First-principles data

compound; symmetry; system; method; result
Ti₅Te₄; No. 87; Co substitutional on Ti (7-fold site), sublattice concentration 1/15; optPBE-vdW; energy of substitution 1.11 eV
Ni₁₄MnTa; No. 123; neutral N at an interstitial site, 32-atom supercell; DFT-PBEsol; "mean density of states in a window of roughly ±0.4 eV centred on EF 1.375 states/eV per atom; spin polarisation near the Fermi level -23.47 %; total spin moment ms of the cell 13.04 μB"
Na₂HOBr; No. 11; -; DFT-PBEsol; mean atomic volume 16.5 Å3/atom
half-Heusler ZrPdGe; F-43m; -; DFT-PBEsol; "stiffness matrix element C44 74.81 GPa; polycrystalline Poisson's ratio ν (Hill average) 0.320; longitudinal wave velocity of the polycrystalline aggregate 5.301 km/s; polycrystalline transverse sound velocity 2.728 km/s; elastic Debye temperature θD 341.8 K"